TiC (Fm-3m), F migration by the interstitial mechanism, at rest F takes a site of C and pushes that atom out by r2SCAN+rVV10 on rescaled r2SCAN geometries (remark: not checked against measurements; a lower path may have been missed) -> migration barrier for diffusion in three dimensions (without zero-point energy) 4.68 eV, migration barrier for diffusion in three dimensions (with zero-point energy from r2SCAN) 4.69 eV
AuAl2 (Fm-3m), Ar migration by the interstitial mechanism, on the way Ar takes a site of Al and pushes that atom out by RPBE on rescaled r2SCAN geometries (remark: not checked against measurements) -> migration barrier for diffusion in three dimensions (without zero-point energy) 0.31 eV, migration barrier for diffusion in three dimensions (with zero-point energy from r2SCAN) 0.30 eV
CoSi2 (Fm-3m), F migration by the interstitial mechanism by RPBE on rescaled r2SCAN geometries (remark: not checked against measurements; reaching this path from the most stable site may cost more) -> migration barrier for diffusion in three dimensions (without zero-point energy) 1.39 eV, migration barrier for diffusion in three dimensions (with zero-point energy from r2SCAN) 1.39 eV
NiSi (nickel monosilicide) (Pnma), P_i diffusion, stable configuration: substitutional P on the Si sublattice plus the ejected Si atom by r2SCAN+rVV10 on rescaled r2SCAN geometries (remark: not checked against measurements; the lowest interstitial has a host atom off its site, which may take a high barrier to reach; in the undisturbed crystal it would dissolve less, bind to vacancies much more strongly and perhaps move faster; reaching this path from the most stable site may cost more) -> migration barrier for diffusion in three dimensions (without zero-point energy) 1.90 eV, migration barrier for diffusion in three dimensions (with zero-point energy from r2SCAN) 1.89 eV
Ti2CN (I4_1/amd), Cl_i diffusion, stable configuration: substitutional Cl on the C sublattice plus the ejected C atom by RPBE on rescaled r2SCAN geometries (remark: not checked against measurements; the lowest interstitial has a host atom off its site, which may take a high barrier to reach; in the undisturbed crystal it would dissolve less, bind to vacancies much more strongly and perhaps move faster; the small cell strains the interstitial, raising its energy; the small cell strains the saddle, raising its energy; a lower path may have been missed; reaching this path from the most stable site may cost more) -> migration barrier for diffusion in three dimensions (without zero-point energy) 4.15 eV, migration barrier for diffusion in three dimensions (with zero-point energy from r2SCAN) 4.15 eV
NbAl3 (niobium trialuminide) (I4/mmm), S_i diffusion by RPBE on rescaled r2SCAN geometries (remark: not checked against measurements; reaching this path from the most stable site may cost more) -> migration barrier for diffusion in three dimensions (without zero-point energy) 1.17 eV, migration barrier for diffusion in three dimensions (with zero-point energy from r2SCAN) 1.14 eV
Nb2N (P-31m), F migration by the interstitial mechanism by PBEsol on rescaled r2SCAN geometries (remark: not checked against measurements; the barrier for three-dimensional diffusion is at rougher settings; one hop wasn't confirmed by a DFT saddle, so a barrier may be higher) -> migration barrier for diffusion in three dimensions (without zero-point energy) 1.38 eV, migration barrier for diffusion in three dimensions (with zero-point energy from r2SCAN) 1.36 eV
Ni2Al3 (P-3m1), Ar migration by the interstitial mechanism by PBEsol on rescaled r2SCAN geometries (remark: not checked against measurements; reaching this path from the most stable site may cost more) -> migration barrier for diffusion in three dimensions (without zero-point energy) 3.12 eV, migration barrier for diffusion in three dimensions (with zero-point energy from r2SCAN) 3.10 eV
IrO2 (P42/mnm), He migration by the interstitial mechanism by PBEsol on rescaled r2SCAN geometries (remark: not checked against measurements) -> migration barrier for diffusion in three dimensions (without zero-point energy) 1.54 eV, migration barrier for diffusion in three dimensions (with zero-point energy from r2SCAN) 1.57 eV
RhSi (rhodium monosilicide) (Pnma), I_i diffusion, stable configuration: substitutional I on the Si sublattice plus the ejected Si atom by RPBE on rescaled r2SCAN geometries (remark: not checked against measurements; the lowest interstitial has a host atom off its site, which may take a high barrier to reach; the small cell strains the interstitial, raising its energy; the small cell strains the saddle, raising its energy; a lower path may have been missed) -> migration barrier for diffusion in three dimensions (without zero-point energy) 2.74 eV, migration barrier for diffusion in three dimensions (with zero-point energy from r2SCAN) 2.73 eV
Pt (Fm-3m), P migration by the interstitial mechanism by RPBE on rescaled r2SCAN geometries (remark: not checked against measurements; run without spin, though r2SCAN would give the crystal moments; the small cell strains the saddle, raising its energy) -> migration barrier for diffusion in three dimensions (without zero-point energy) 1.03 eV, migration barrier for diffusion in three dimensions (with zero-point energy from r2SCAN) 1.01 eV
W (Im-3m), Ar migration by the interstitial mechanism by RPBE on rescaled r2SCAN geometries (remark: not checked against measurements; the small cell strains the interstitial, raising its energy; the small cell strains the saddle, raising its energy) -> migration barrier for diffusion in three dimensions (without zero-point energy) 0.29 eV, migration barrier for diffusion in three dimensions (with zero-point energy from r2SCAN) 0.27 eV
Ta (elemental tantalum) (Im-3m), B_i diffusion by RPBE on rescaled r2SCAN geometries (remark: the same calculation in r2SCAN missed its lab check on diffusivities) -> migration barrier for diffusion in three dimensions (without zero-point energy) 1.00 eV, migration barrier for diffusion in three dimensions (with zero-point energy from r2SCAN) 0.96 eV
Ni3Al (trinickel aluminide) (Pm-3m), I_i diffusion, stable configuration: substitutional I on the Al sublattice plus the ejected Al atom by DFT (r2SCAN) (remark: not checked against measurements; run without spin, though r2SCAN would give the crystal moments; the lowest interstitial has a host atom off its site, which may take a high barrier to reach; in the undisturbed crystal it would dissolve less, bind to vacancies much more strongly and perhaps move faster; the small cell strains the interstitial, raising its energy; the small cell strains the saddle, raising its energy; reaching this path from the most stable site may cost more) -> migration barrier for diffusion in three dimensions (without zero-point energy) 1.34 eV, migration barrier for diffusion in three dimensions (with zero-point energy) 1.33 eV
AlMo3 (Pm-3n), He_i diffusion by DFT (r2SCAN) (remark: not checked against measurements) -> migration barrier for diffusion in three dimensions (without zero-point energy) 0.22 eV, migration barrier for diffusion in three dimensions (with zero-point energy) 0.20 eV
IrSi (iridium monosilicide) (Pnma), Br_i diffusion, stable configuration: substitutional Br on the Si sublattice plus the ejected Si atom by r2SCAN+rVV10 on rescaled r2SCAN geometries (remark: not checked against measurements; the lowest interstitial has a host atom off its site, which may take a high barrier to reach; the small cell strains the interstitial, raising its energy; the small cell strains the saddle, raising its energy) -> migration barrier for diffusion in three dimensions (without zero-point energy) 1.63 eV, migration barrier for diffusion in three dimensions (with zero-point energy from r2SCAN) 1.62 eV
TiRu (Pm-3m), Cl_i diffusion by PBEsol on rescaled r2SCAN geometries (remark: not checked against measurements) -> migration barrier for diffusion in three dimensions (without zero-point energy) 1.21 eV, migration barrier for diffusion in three dimensions (with zero-point energy from r2SCAN) 1.19 eV
TiAlN2 (I41/amd), S migration by the interstitial mechanism, at rest S takes a site of N and pushes that atom out by r2SCAN+rVV10 on rescaled r2SCAN geometries (remark: not checked against measurements; the small cell strains the interstitial, raising its energy; the small cell strains the saddle, raising its energy; a lower path may have been missed) -> migration barrier for diffusion in three dimensions (without zero-point energy) 3.83 eV, migration barrier for diffusion in three dimensions (with zero-point energy from r2SCAN) 3.82 eV
Ir (iridium) (Fm-3m), Ar_i diffusion by RPBE on rescaled r2SCAN geometries (remark: not checked against measurements; the small cell strains the interstitial, raising its energy; the small cell strains the saddle, raising its energy) -> migration barrier for diffusion in three dimensions (without zero-point energy) 0.83 eV, migration barrier for diffusion in three dimensions (with zero-point energy from r2SCAN) 0.80 eV
Os (P63/mmc), C migration by the interstitial mechanism by PBEsol on rescaled r2SCAN geometries (remark: the same calculation in r2SCAN missed its lab check on diffusivities) -> migration barrier for diffusion in three dimensions (without zero-point energy) 1.76 eV, migration barrier for diffusion in three dimensions (with zero-point energy from r2SCAN) 1.75 eV